Relaxed structures from a DFT study of these cases:
- a 2-atom Zn cluster on bare rutile TiO2(110)
- a single Zn adatom on bare rutile TiO2(110)
- a 3-atom Zn cluster on bare rutile TiO2(110)
- a 4-atom Zn cluster on bare rutile TiO2(110)
- a 5-atom Zn cluster on bare rutile TiO2(110)
- a 6-atom Zn cluster on bare rutile TiO2(110)

They can include metastable forms and reference structures, such as a clean host or a free molecule. Learned potentials proposed many of the starting structures, and made any amorphous part.

A slab (H12O78Ti36Zn6, net moment 4 μB), relaxed in r2SCAN+rVV10 with the first 54 atoms held:
132
Lattice="10.9719 0 0 3.3121 10.4601 0 0 0 28.6" pbc="T T F"
H 0.693 0.504 2
H 3.074 2.247 2
H 5.455 3.991 2
H 7.836 5.734 2
H 10.216 7.477 2
H 12.597 9.221 2
H 6.2 1.511 2.433
O 2.484 1.582 2.391
O 4.865 3.325 2.391
H 8.581 3.255 2.433
H 10.962 4.998 2.433
O 7.245 5.068 2.391
H 2.371 6.741 2.433
O 9.626 6.812 2.391
H 4.751 8.485 2.433
O 12.007 8.555 2.391
H 7.132 10.228 2.433
O 3.415 10.298 2.391
O 6.676 0.872 3.001
O 9.057 2.615 3.001
O 11.438 4.358 3.001
O 2.846 6.102 3.001
O 5.227 7.845 3.001
O 7.608 9.588 3.001
Ti 0 0 4.27
Ti 5.486 0 4.27
O 9.032 0.152 4.27
O 4.321 1.591 4.27
Ti 2.381 1.743 4.27
Ti 7.867 1.743 4.27
O 11.413 1.895 4.27
O 6.701 3.335 4.27
Ti 4.761 3.487 4.27
Ti 10.247 3.487 4.27
O 2.821 3.639 4.27
O 9.082 5.078 4.27
Ti 1.656 5.23 4.27
Ti 7.142 5.23 4.27
O 5.202 5.382 4.27
O 11.463 6.822 4.27
Ti 4.037 6.973 4.27
Ti 9.523 6.973 4.27
O 7.583 7.125 4.27
O 2.871 8.565 4.27
Ti 6.417 8.717 4.27
Ti 11.903 8.717 4.27
O 9.964 8.869 4.27
O 5.252 10.308 4.27
O 6.676 0.872 5.538
O 9.057 2.615 5.538
O 11.438 4.358 5.538
O 2.846 6.102 5.538
O 5.227 7.845 5.538
O 7.608 9.588 5.538
O 2.401 1.73 6.306
O 4.779 3.474 6.308
O 7.161 5.22 6.308
O 9.546 6.962 6.313
O 11.926 8.7 6.313
O 3.338 10.447 6.309
O 8.639 0.702 7.549
Ti 1.217 0.87 7.481
Ti 3.578 2.61 7.477
Ti 5.97 4.336 7.465
Ti 8.347 6.092 7.464
Ti 5.233 7.818 7.534
Ti 10.735 7.841 7.474
O 9.569 9.414 7.546
Ti 7.621 9.59 7.514
Ti 13.119 9.586 7.462
Ti 6.694 0.855 7.631
O 4.745 1.022 7.569
O 11.014 2.445 7.559
Ti 9.071 2.602 7.57
O 7.122 2.763 7.57
O 2.42 4.19 7.566
Ti 11.449 4.356 7.573
O 9.5 4.507 7.56
O 4.809 5.933 7.55
O 11.889 6.255 7.581
O 7.192 7.673 7.554
O 3.299 7.997 7.576
O 5.678 9.739 7.575
Ti 2.861 6.093 7.668
O 4.769 3.498 8.849
O 2.398 1.748 8.851
O 7.155 5.213 8.855
O 9.552 6.958 8.858
O 11.917 8.723 8.865
O 3.315 10.456 8.852
O 7.667 9.571 9.534
O 6.716 0.836 9.578
O 9.054 2.601 9.576
O 11.419 4.352 9.568
O 2.872 6.087 9.601
O 5.246 7.791 9.554
Ti 4.763 3.516 10.638
Ti 7.146 5.186 10.643
Ti 9.583 6.928 10.64
Ti 3.345 10.437 10.638
Ti 2.447 1.721 10.659
Ti 6.486 8.578 10.672
Ti 11.93 8.727 10.652
Ti 10.277 3.521 10.824
Ti 7.851 1.749 10.914
O 5.266 10.307 10.924
Ti 8.795 10.353 10.931
O 4.342 1.612 10.978
O 11.44 1.849 10.99
O 6.696 3.336 11.001
O 2.849 3.607 11.003
O 9.093 5.087 11.006
Ti 1.732 5.285 10.976
O 5.266 5.381 11.041
O 11.473 6.834 11.008
O 7.647 7.079 10.951
O 2.876 8.582 10.992
O 9.992 8.808 11.009
O 9.07 0.119 11.054
Ti 4.076 6.993 11.098
O 9.048 2.591 12.13
O 11.488 4.282 12.144
O 2.877 6.092 12.143
O 5.304 7.978 12.117
O 7.566 9.612 12.094
O 6.655 0.862 12.166
Zn 5.798 9.715 13.091
Zn 9.956 1.449 13.297
Zn 1.426 3.04 13.258
Zn 5.369 1.39 13.452
Zn 3.182 1.599 14.216
Zn 0.97 0.724 14.273

A slab (H12O78Ti36Zn6, net moment 2 μB), relaxed in r2SCAN+rVV10 with the first 54 atoms held:
132
Lattice="10.9719 0 0 3.3121 10.4601 0 0 0 28.6" pbc="T T F"
H 0.693 0.504 2
H 3.074 2.247 2
H 5.455 3.991 2
H 7.836 5.734 2
H 10.216 7.477 2
H 12.597 9.221 2
H 6.2 1.511 2.433
O 2.484 1.582 2.391
O 4.865 3.325 2.391
H 8.581 3.255 2.433
H 10.962 4.998 2.433
O 7.245 5.068 2.391
H 2.371 6.741 2.433
O 9.626 6.812 2.391
H 4.751 8.485 2.433
O 12.007 8.555 2.391
H 7.132 10.228 2.433
O 3.415 10.298 2.391
O 6.676 0.872 3.001
O 9.057 2.615 3.001
O 11.438 4.358 3.001
O 2.846 6.102 3.001
O 5.227 7.845 3.001
O 7.608 9.588 3.001
Ti 0 0 4.27
Ti 5.486 0 4.27
O 9.032 0.152 4.27
O 4.321 1.591 4.27
Ti 2.381 1.743 4.27
Ti 7.867 1.743 4.27
O 11.413 1.895 4.27
O 6.701 3.335 4.27
Ti 4.761 3.487 4.27
Ti 10.247 3.487 4.27
O 2.821 3.639 4.27
O 9.082 5.078 4.27
Ti 1.656 5.23 4.27
Ti 7.142 5.23 4.27
O 5.202 5.382 4.27
O 11.463 6.822 4.27
Ti 4.037 6.973 4.27
Ti 9.523 6.973 4.27
O 7.583 7.125 4.27
O 2.871 8.565 4.27
Ti 6.417 8.717 4.27
Ti 11.903 8.717 4.27
O 9.964 8.869 4.27
O 5.252 10.308 4.27
O 6.676 0.872 5.538
O 9.057 2.615 5.538
O 11.438 4.358 5.538
O 2.846 6.102 5.538
O 5.227 7.845 5.538
O 7.608 9.588 5.538
O 2.395 1.726 6.306
O 4.782 3.475 6.307
O 7.161 5.219 6.312
O 9.541 6.963 6.307
O 11.927 8.709 6.306
O 3.333 10.45 6.302
Ti 3.579 2.592 7.447
Ti 10.745 7.851 7.447
Ti 1.183 0.855 7.496
Ti 5.96 4.355 7.469
O 4.802 5.928 7.539
Ti 8.359 6.091 7.468
O 7.185 7.673 7.55
Ti 13.136 9.594 7.494
O 8.638 0.71 7.556
Ti 6.688 0.861 7.623
O 4.745 1.021 7.572
O 11.018 2.453 7.556
Ti 9.062 2.608 7.566
O 7.128 2.768 7.569
O 2.42 4.187 7.555
Ti 11.457 4.351 7.615
O 9.509 4.514 7.558
Ti 2.856 6.089 7.616
O 11.892 6.253 7.573
Ti 5.247 7.839 7.566
O 3.292 7.989 7.571
O 9.567 9.421 7.554
Ti 7.624 9.577 7.623
O 5.675 9.73 7.572
O 2.405 1.737 8.843
O 11.907 8.709 8.842
O 3.328 10.454 8.843
O 4.769 3.486 8.856
O 7.156 5.224 8.859
O 9.542 6.961 8.857
O 6.685 0.875 9.55
O 9.071 2.645 9.537
O 5.246 7.79 9.536
O 11.444 4.375 9.577
O 2.869 6.06 9.577
O 7.631 9.561 9.55
Ti 2.416 1.713 10.629
Ti 4.755 3.489 10.64
Ti 7.156 5.222 10.644
Ti 9.56 6.954 10.64
Ti 11.903 8.723 10.627
Ti 3.325 10.455 10.71
Ti 10.205 3.472 10.822
Ti 4.109 6.972 10.821
O 9.047 0.11 10.946
Ti 7.791 1.743 10.921
O 11.466 1.88 10.931
O 2.85 8.556 10.92
Ti 6.526 8.699 10.921
O 5.271 10.328 10.938
O 4.329 1.623 10.972
O 6.691 3.368 10.99
O 2.863 3.604 11.018
O 9.073 5.08 10.996
Ti 1.673 5.218 11.003
O 5.242 5.358 11.005
O 11.454 6.831 11.006
O 7.624 7.07 11
O 9.99 8.815 10.982
Ti 8.816 10.448 11.021
O 6.718 0.859 12.088
O 9.122 2.52 12.096
O 5.191 7.92 12.095
O 7.598 9.582 12.088
O 11.477 4.289 12.155
O 2.837 6.15 12.155
Zn 9.7 1.02 13.231
Zn 4.603 9.425 13.22
Zn 11.812 2.948 13.481
Zn 2.5 7.489 13.483
Zn 0.799 0.882 14.681
Zn 13.513 9.557 14.678

A slab (H12O78Ti36Zn6, net moment 1 μB), relaxed in r2SCAN+rVV10 with the first 54 atoms held:
132
Lattice="10.9719 0 0 3.3121 10.4601 0 0 0 28.6" pbc="T T F"
H 0.693 0.504 2
H 3.074 2.247 2
H 5.455 3.991 2
H 7.836 5.734 2
H 10.216 7.477 2
H 12.597 9.221 2
H 6.2 1.511 2.433
O 2.484 1.582 2.391
O 4.865 3.325 2.391
H 8.581 3.255 2.433
H 10.962 4.998 2.433
O 7.245 5.068 2.391
H 2.371 6.741 2.433
O 9.626 6.812 2.391
H 4.751 8.485 2.433
O 12.007 8.555 2.391
H 7.132 10.228 2.433
O 3.415 10.298 2.391
O 6.676 0.872 3.001
O 9.057 2.615 3.001
O 11.438 4.358 3.001
O 2.846 6.102 3.001
O 5.227 7.845 3.001
O 7.608 9.588 3.001
Ti 0 0 4.27
Ti 5.486 0 4.27
O 9.032 0.152 4.27
O 4.321 1.591 4.27
Ti 2.381 1.743 4.27
Ti 7.867 1.743 4.27
O 11.413 1.895 4.27
O 6.701 3.335 4.27
Ti 4.761 3.487 4.27
Ti 10.247 3.487 4.27
O 2.821 3.639 4.27
O 9.082 5.078 4.27
Ti 1.656 5.23 4.27
Ti 7.142 5.23 4.27
O 5.202 5.382 4.27
O 11.463 6.822 4.27
Ti 4.037 6.973 4.27
Ti 9.523 6.973 4.27
O 7.583 7.125 4.27
O 2.871 8.565 4.27
Ti 6.417 8.717 4.27
Ti 11.903 8.717 4.27
O 9.964 8.869 4.27
O 5.252 10.308 4.27
O 6.676 0.872 5.538
O 9.057 2.615 5.538
O 11.438 4.358 5.538
O 2.846 6.102 5.538
O 5.227 7.845 5.538
O 7.608 9.588 5.538
O 2.401 1.733 6.313
O 4.779 3.478 6.308
O 7.181 5.225 6.313
O 9.531 6.962 6.317
O 11.915 8.688 6.311
O 3.331 10.446 6.308
Ti 5.984 4.378 7.441
Ti 13.1 9.553 7.44
O 8.628 0.695 7.542
Ti 1.198 0.866 7.466
O 11.013 2.444 7.543
Ti 3.605 2.6 7.468
Ti 8.375 6.101 7.539
Ti 10.695 7.817 7.508
Ti 7.609 9.574 7.522
Ti 6.709 0.867 7.554
O 4.743 1.026 7.56
Ti 9.068 2.606 7.635
O 7.123 2.762 7.562
O 2.424 4.192 7.554
Ti 11.465 4.346 7.567
O 9.508 4.496 7.584
O 4.808 5.939 7.559
Ti 2.86 6.089 7.623
O 11.893 6.24 7.579
O 7.187 7.686 7.567
O 3.295 7.994 7.574
O 9.565 9.422 7.556
O 5.681 9.744 7.555
Ti 5.241 7.839 7.679
O 11.93 8.715 8.846
O 2.378 1.753 8.86
O 4.77 3.497 8.855
O 7.131 5.219 8.853
O 9.556 6.951 8.872
O 3.324 10.457 8.859
O 6.702 0.878 9.547
O 7.597 9.596 9.523
O 9.073 2.558 9.565
O 11.475 4.296 9.56
O 2.887 6.087 9.577
O 5.24 7.866 9.576
Ti 2.357 1.787 10.641
Ti 4.768 3.515 10.634
Ti 11.959 8.674 10.627
Ti 3.322 10.453 10.639
Ti 5.419 0.079 10.707
Ti 7.191 5.158 10.652
Ti 10.299 3.494 10.799
Ti 9.468 7.068 10.753
O 4.299 1.624 10.942
O 9.06 5.042 10.879
O 11.496 6.864 10.941
O 9.075 0.101 11
Ti 7.879 1.66 11.01
O 11.437 1.869 11.006
O 6.678 3.329 10.999
O 2.846 3.604 11.029
Ti 1.703 5.273 10.986
O 5.239 5.344 10.997
Ti 4.057 6.942 10.979
O 7.599 7.088 10.959
O 2.898 8.595 10.999
Ti 6.427 8.805 10.964
O 10.021 8.867 10.953
O 5.248 10.355 11.016
O 6.659 0.796 12.124
O 9.046 2.584 12.132
O 11.342 4.457 12.122
O 2.869 6.111 12.1
O 7.696 9.585 12.051
O 5.339 7.797 12.168
Zn 10.232 5.726 13.132
Zn 6.604 6.86 13.303
Zn 9.515 9.774 13.322
Zn 8.444 3.607 13.595
Zn 9.304 7.742 14.441
Zn 8.202 5.679 14.629

A slab (H12O78Ti36Zn6, net moment 2.5 μB), relaxed in r2SCAN+rVV10 with the first 54 atoms held:
132
Lattice="10.9719 0 0 3.3121 10.4601 0 0 0 28.6" pbc="T T F"
H 0.693 0.504 2
H 3.074 2.247 2
H 5.455 3.991 2
H 7.836 5.734 2
H 10.216 7.477 2
H 12.597 9.221 2
H 6.2 1.511 2.433
O 2.484 1.582 2.391
O 4.865 3.325 2.391
H 8.581 3.255 2.433
H 10.962 4.998 2.433
O 7.245 5.068 2.391
H 2.371 6.741 2.433
O 9.626 6.812 2.391
H 4.751 8.485 2.433
O 12.007 8.555 2.391
H 7.132 10.228 2.433
O 3.415 10.298 2.391
O 6.676 0.872 3.001
O 9.057 2.615 3.001
O 11.438 4.358 3.001
O 2.846 6.102 3.001
O 5.227 7.845 3.001
O 7.608 9.588 3.001
Ti 0 0 4.27
Ti 5.486 0 4.27
O 9.032 0.152 4.27
O 4.321 1.591 4.27
Ti 2.381 1.743 4.27
Ti 7.867 1.743 4.27
O 11.413 1.895 4.27
O 6.701 3.335 4.27
Ti 4.761 3.487 4.27
Ti 10.247 3.487 4.27
O 2.821 3.639 4.27
O 9.082 5.078 4.27
Ti 1.656 5.23 4.27
Ti 7.142 5.23 4.27
O 5.202 5.382 4.27
O 11.463 6.822 4.27
Ti 4.037 6.973 4.27
Ti 9.523 6.973 4.27
O 7.583 7.125 4.27
O 2.871 8.565 4.27
Ti 6.417 8.717 4.27
Ti 11.903 8.717 4.27
O 9.964 8.869 4.27
O 5.252 10.308 4.27
O 6.676 0.872 5.538
O 9.057 2.615 5.538
O 11.438 4.358 5.538
O 2.846 6.102 5.538
O 5.227 7.845 5.538
O 7.608 9.588 5.538
O 2.403 1.734 6.306
O 4.774 3.474 6.304
O 7.163 5.223 6.304
O 9.543 6.961 6.311
O 11.925 8.701 6.31
O 3.337 10.45 6.306
Ti 1.217 0.873 7.482
Ti 3.584 2.613 7.483
Ti 5.971 4.34 7.464
O 4.808 5.933 7.545
Ti 8.341 6.087 7.479
Ti 5.231 7.822 7.542
Ti 10.73 7.837 7.467
O 9.57 9.413 7.544
Ti 7.622 9.587 7.521
Ti 13.117 9.588 7.462
O 8.641 0.7 7.55
Ti 6.692 0.858 7.632
O 4.744 1.025 7.569
O 11.015 2.443 7.558
Ti 9.07 2.603 7.577
O 7.121 2.764 7.566
O 2.421 4.189 7.569
Ti 11.45 4.357 7.58
O 9.498 4.509 7.56
O 11.888 6.258 7.579
O 7.192 7.673 7.552
O 3.297 8 7.575
O 5.676 9.741 7.571
Ti 2.862 6.093 7.665
O 2.393 1.745 8.846
O 4.777 3.503 8.843
O 7.149 5.211 8.845
O 3.314 10.457 8.848
O 9.552 6.957 8.85
O 11.92 8.725 8.863
O 7.661 9.571 9.528
O 6.711 0.838 9.571
O 9.05 2.604 9.57
O 11.417 4.353 9.561
O 2.878 6.09 9.593
O 5.247 7.79 9.55
Ti 4.79 3.54 10.645
Ti 9.583 6.923 10.637
Ti 3.341 10.444 10.639
Ti 2.451 1.719 10.657
Ti 7.125 5.175 10.652
Ti 6.496 8.566 10.686
Ti 11.935 8.729 10.651
Ti 10.271 3.53 10.835
Ti 7.848 1.752 10.913
O 5.263 10.315 10.93
Ti 8.794 10.354 10.927
O 4.329 1.61 10.982
O 11.444 1.853 10.991
O 6.692 3.321 11.047
O 2.84 3.599 11.001
O 9.101 5.095 11.007
Ti 1.737 5.277 10.967
O 11.47 6.839 11.003
O 7.659 7.084 10.954
O 2.874 8.59 11.003
O 9.995 8.806 11.002
O 9.069 0.12 11.061
O 5.252 5.389 11.085
Ti 4.074 6.996 11.095
O 9.055 2.592 12.127
O 11.488 4.287 12.141
O 2.866 6.099 12.136
O 5.302 7.983 12.117
O 7.565 9.608 12.089
O 6.654 0.85 12.16
Zn 5.794 9.727 13.087
Zn 1.44 3.045 13.245
Zn 9.962 1.452 13.302
Zn 5.366 1.404 13.437
Zn 3.188 1.61 14.222
Zn 0.976 0.736 14.282

A slab (H12O78Ti36Zn6, net moment 2.5 μB), relaxed in r2SCAN+rVV10 with the first 54 atoms held:
132
Lattice="10.9719 0 0 3.3121 10.4601 0 0 0 28.6" pbc="T T F"
H 0.693 0.504 2
H 3.074 2.247 2
H 5.455 3.991 2
H 7.836 5.734 2
H 10.216 7.477 2
H 12.597 9.221 2
H 6.2 1.511 2.433
O 2.484 1.582 2.391
O 4.865 3.325 2.391
H 8.581 3.255 2.433
H 10.962 4.998 2.433
O 7.245 5.068 2.391
H 2.371 6.741 2.433
O 9.626 6.812 2.391
H 4.751 8.485 2.433
O 12.007 8.555 2.391
H 7.132 10.228 2.433
O 3.415 10.298 2.391
O 6.676 0.872 3.001
O 9.057 2.615 3.001
O 11.438 4.358 3.001
O 2.846 6.102 3.001
O 5.227 7.845 3.001
O 7.608 9.588 3.001
Ti 0 0 4.27
Ti 5.486 0 4.27
O 9.032 0.152 4.27
O 4.321 1.591 4.27
Ti 2.381 1.743 4.27
Ti 7.867 1.743 4.27
O 11.413 1.895 4.27
O 6.701 3.335 4.27
Ti 4.761 3.487 4.27
Ti 10.247 3.487 4.27
O 2.821 3.639 4.27
O 9.082 5.078 4.27
Ti 1.656 5.23 4.27
Ti 7.142 5.23 4.27
O 5.202 5.382 4.27
O 11.463 6.822 4.27
Ti 4.037 6.973 4.27
Ti 9.523 6.973 4.27
O 7.583 7.125 4.27
O 2.871 8.565 4.27
Ti 6.417 8.717 4.27
Ti 11.903 8.717 4.27
O 9.964 8.869 4.27
O 5.252 10.308 4.27
O 6.676 0.872 5.538
O 9.057 2.615 5.538
O 11.438 4.358 5.538
O 2.846 6.102 5.538
O 5.227 7.845 5.538
O 7.608 9.588 5.538
O 2.397 1.728 6.308
O 4.776 3.475 6.308
O 7.162 5.222 6.31
O 9.548 6.963 6.313
O 11.925 8.7 6.308
O 3.339 10.452 6.306
O 8.639 0.703 7.544
Ti 1.205 0.865 7.495
Ti 3.573 2.603 7.47
Ti 5.966 4.342 7.461
Ti 8.356 6.097 7.465
Ti 5.23 7.825 7.54
Ti 10.746 7.846 7.48
O 9.57 9.413 7.544
Ti 7.625 9.585 7.519
Ti 13.116 9.589 7.467
Ti 6.691 0.859 7.627
O 4.744 1.026 7.567
O 11.014 2.444 7.561
Ti 9.068 2.604 7.573
O 7.118 2.767 7.571
O 2.422 4.188 7.566
Ti 11.451 4.355 7.583
O 9.496 4.51 7.56
O 4.811 5.93 7.552
O 11.888 6.258 7.58
O 7.193 7.671 7.554
O 3.3 7.998 7.57
O 5.677 9.739 7.574
Ti 2.862 6.093 7.662
O 2.396 1.749 8.848
O 14.28 10.453 8.846
O 4.767 3.498 8.851
O 7.156 5.211 8.858
O 9.549 6.955 8.854
O 11.923 8.729 8.856
O 7.665 9.572 9.527
O 6.718 0.833 9.573
O 9.054 2.597 9.572
O 11.416 4.354 9.56
O 2.875 6.095 9.593
O 5.245 7.794 9.553
Ti 4.742 3.514 10.636
Ti 7.157 5.184 10.641
Ti 9.593 6.933 10.639
Ti 2.414 1.681 10.658
Ti 6.494 8.58 10.679
Ti 11.958 8.743 10.663
Ti 3.297 10.412 10.653
Ti 10.285 3.516 10.838
Ti 7.852 1.753 10.908
O 7.645 7.071 10.949
O 5.276 10.31 10.931
Ti 8.808 10.348 10.929
O 4.333 1.626 10.98
O 11.457 1.864 10.996
O 6.679 3.341 10.996
O 2.857 3.607 10.992
O 9.085 5.09 11.005
Ti 1.736 5.293 10.966
O 5.269 5.361 11.035
O 11.46 6.826 11.008
O 2.888 8.56 11.049
O 9.977 8.799 11.004
O 9.055 0.141 11.121
Ti 4.08 6.999 11.095
O 9.044 2.613 12.126
O 11.49 4.288 12.141
O 2.885 6.078 12.136
O 5.319 7.966 12.12
O 7.567 9.61 12.088
O 6.64 0.87 12.162
Zn 5.795 9.706 13.092
Zn 1.429 3.036 13.242
Zn 9.918 1.409 13.268
Zn 5.337 1.392 13.435
Zn 0.94 0.711 14.248
Zn 3.157 1.586 14.213

A slab (H12O78Ti36Zn6, net moment 2.4 μB), relaxed in r2SCAN+rVV10 with the first 54 atoms held:
132
Lattice="10.9719 0 0 3.3121 10.4601 0 0 0 28.6" pbc="T T F"
H 0.693 0.504 2
H 3.074 2.247 2
H 5.455 3.991 2
H 7.836 5.734 2
H 10.216 7.477 2
H 12.597 9.221 2
H 6.2 1.511 2.433
O 2.484 1.582 2.391
O 4.865 3.325 2.391
H 8.581 3.255 2.433
H 10.962 4.998 2.433
O 7.245 5.068 2.391
H 2.371 6.741 2.433
O 9.626 6.812 2.391
H 4.751 8.485 2.433
O 12.007 8.555 2.391
H 7.132 10.228 2.433
O 3.415 10.298 2.391
O 6.676 0.872 3.001
O 9.057 2.615 3.001
O 11.438 4.358 3.001
O 2.846 6.102 3.001
O 5.227 7.845 3.001
O 7.608 9.588 3.001
Ti 0 0 4.27
Ti 5.486 0 4.27
O 9.032 0.152 4.27
O 4.321 1.591 4.27
Ti 2.381 1.743 4.27
Ti 7.867 1.743 4.27
O 11.413 1.895 4.27
O 6.701 3.335 4.27
Ti 4.761 3.487 4.27
Ti 10.247 3.487 4.27
O 2.821 3.639 4.27
O 9.082 5.078 4.27
Ti 1.656 5.23 4.27
Ti 7.142 5.23 4.27
O 5.202 5.382 4.27
O 11.463 6.822 4.27
Ti 4.037 6.973 4.27
Ti 9.523 6.973 4.27
O 7.583 7.125 4.27
O 2.871 8.565 4.27
Ti 6.417 8.717 4.27
Ti 11.903 8.717 4.27
O 9.964 8.869 4.27
O 5.252 10.308 4.27
O 6.676 0.872 5.538
O 9.057 2.615 5.538
O 11.438 4.358 5.538
O 2.846 6.102 5.538
O 5.227 7.845 5.538
O 7.608 9.588 5.538
O 2.4 1.731 6.308
O 4.783 3.482 6.311
O 7.155 5.222 6.307
O 9.544 6.967 6.307
O 11.922 8.701 6.312
O 3.329 10.442 6.31
O 8.64 0.7 7.549
Ti 1.21 0.855 7.464
Ti 6.683 0.853 7.512
Ti 3.59 2.614 7.463
O 2.423 4.181 7.548
Ti 5.983 4.354 7.481
Ti 8.347 6.104 7.469
Ti 10.728 7.825 7.488
Ti 13.1 9.575 7.472
O 4.744 1.033 7.556
O 11.018 2.438 7.552
Ti 9.076 2.613 7.564
O 7.121 2.773 7.562
Ti 11.447 4.345 7.601
O 9.504 4.512 7.552
O 4.808 5.933 7.564
Ti 2.868 6.092 7.574
O 11.885 6.253 7.574
O 7.189 7.679 7.567
Ti 5.242 7.837 7.636
O 3.29 7.993 7.584
O 9.57 9.418 7.552
O 5.673 9.743 7.576
Ti 7.619 9.581 7.653
O 4.759 3.496 8.85
O 9.532 6.956 8.848
O 2.392 1.734 8.856
O 7.165 5.238 8.85
O 11.91 8.715 8.856
O 3.338 10.442 8.852
O 6.675 0.86 9.509
O 9.078 2.629 9.543
O 11.446 4.332 9.568
O 2.864 6.046 9.564
O 5.261 7.836 9.591
O 7.63 9.606 9.575
Ti 2.38 1.724 10.643
Ti 4.747 3.538 10.637
Ti 3.351 10.414 10.637
Ti 7.779 1.808 10.723
Ti 7.197 5.264 10.658
Ti 9.519 6.901 10.657
Ti 11.876 8.749 10.656
Ti 1.688 5.212 10.793
Ti 5.471 0.083 10.909
O 6.664 3.349 10.938
O 9.08 0.127 10.954
O 4.316 1.64 10.994
O 11.443 1.83 10.993
Ti 10.239 3.397 10.994
O 2.845 3.604 10.99
O 5.218 5.34 11.029
O 11.481 6.829 10.987
Ti 4.099 6.979 11.003
O 2.853 8.578 10.999
Ti 6.431 8.684 11.005
O 10 8.833 11.029
O 5.275 10.333 11.019
O 9.091 5.052 11.088
O 7.629 7.119 11.07
O 6.753 0.868 12.045
O 9.04 2.515 12.127
O 11.452 4.285 12.129
O 2.8 6.136 12.145
O 5.236 7.854 12.117
O 7.722 9.582 12.171
Zn 12.702 7.285 13.231
Zn 9.152 8.836 13.229
Zn 8.59 0.984 13.253
Zn 10.682 5.259 13.527
Zn 11.732 9.367 14.265
Zn 10.506 7.344 14.518

A slab (H12O78Ti36Zn6, net moment 2.3 μB), relaxed in PBEsol with the first 54 atoms held:
132
Lattice="10.9719 0 0 3.3121 10.4601 0 0 0 28.6" pbc="T T F"
H 0.693 0.504 2
H 3.074 2.247 2
H 5.455 3.991 2
H 7.836 5.734 2
H 10.216 7.477 2
H 12.597 9.221 2
H 6.2 1.511 2.433
O 2.484 1.582 2.391
O 4.865 3.325 2.391
H 8.581 3.255 2.433
H 10.962 4.998 2.433
O 7.245 5.068 2.391
H 2.371 6.741 2.433
O 9.626 6.812 2.391
H 4.751 8.485 2.433
O 12.007 8.555 2.391
H 7.132 10.228 2.433
O 3.415 10.298 2.391
O 6.676 0.872 3.001
O 9.057 2.615 3.001
O 11.438 4.358 3.001
O 2.846 6.102 3.001
O 5.227 7.845 3.001
O 7.608 9.588 3.001
Ti 0 0 4.27
Ti 5.486 0 4.27
O 9.032 0.152 4.27
O 4.321 1.591 4.27
Ti 2.381 1.743 4.27
Ti 7.867 1.743 4.27
O 11.413 1.895 4.27
O 6.701 3.335 4.27
Ti 4.761 3.487 4.27
Ti 10.247 3.487 4.27
O 2.821 3.639 4.27
O 9.082 5.078 4.27
Ti 1.656 5.23 4.27
Ti 7.142 5.23 4.27
O 5.202 5.382 4.27
O 11.463 6.822 4.27
Ti 4.037 6.973 4.27
Ti 9.523 6.973 4.27
O 7.583 7.125 4.27
O 2.871 8.565 4.27
Ti 6.417 8.717 4.27
Ti 11.903 8.717 4.27
O 9.964 8.869 4.27
O 5.252 10.308 4.27
O 6.676 0.872 5.538
O 9.057 2.615 5.538
O 11.438 4.358 5.538
O 2.846 6.102 5.538
O 5.227 7.845 5.538
O 7.608 9.588 5.538
O 2.398 1.728 6.312
O 4.778 3.475 6.314
O 7.16 5.22 6.314
O 9.549 6.963 6.318
O 11.926 8.698 6.317
O 3.341 10.451 6.314
O 8.64 0.701 7.55
Ti 1.21 0.871 7.493
Ti 3.578 2.605 7.47
Ti 5.969 4.343 7.465
Ti 8.354 6.094 7.466
Ti 5.229 7.826 7.531
Ti 10.739 7.842 7.478
O 9.57 9.412 7.549
Ti 7.624 9.584 7.513
Ti 13.117 9.591 7.462
Ti 6.691 0.859 7.624
O 4.744 1.025 7.567
O 11.015 2.442 7.563
Ti 9.07 2.605 7.567
O 7.119 2.766 7.575
O 2.421 4.188 7.566
Ti 11.453 4.357 7.575
O 9.497 4.508 7.56
O 4.812 5.932 7.555
O 11.888 6.257 7.583
O 7.194 7.672 7.556
O 3.3 8 7.575
O 5.677 9.74 7.576
Ti 2.863 6.093 7.656
O 2.398 1.749 8.857
O 4.765 3.497 8.857
O 7.159 5.213 8.861
O 9.55 6.951 8.861
O 11.924 8.727 8.869
O 3.312 10.456 8.861
O 7.667 9.577 9.533
O 6.712 0.832 9.576
O 9.055 2.602 9.576
O 11.411 4.352 9.565
O 2.873 6.09 9.596
O 5.248 7.793 9.557
Ti 4.749 3.517 10.639
Ti 7.155 5.187 10.643
Ti 9.592 6.923 10.642
Ti 2.432 1.697 10.659
Ti 6.504 8.574 10.673
Ti 11.94 8.73 10.658
Ti 3.325 10.435 10.65
Ti 10.282 3.533 10.836
Ti 7.857 1.757 10.9
O 5.265 10.315 10.947
Ti 8.815 10.348 10.928
O 4.335 1.629 11
O 11.453 1.855 11.016
O 6.681 3.343 10.992
O 2.856 3.607 11.014
O 9.082 5.089 11.022
Ti 1.747 5.294 10.969
O 5.273 5.365 11.039
O 11.473 6.839 11.019
O 7.648 7.071 10.958
O 2.876 8.58 11.024
O 9.993 8.801 11.013
O 9.065 0.125 11.086
Ti 4.084 7.004 11.086
O 9.036 2.609 12.128
O 11.487 4.291 12.143
O 2.888 6.094 12.133
O 5.312 7.969 12.116
O 7.573 9.609 12.092
O 6.652 0.867 12.159
Zn 5.808 9.694 13.083
Zn 1.409 3.019 13.233
Zn 9.939 1.431 13.263
Zn 5.337 1.366 13.424
Zn 0.941 0.681 14.229
Zn 3.159 1.577 14.183
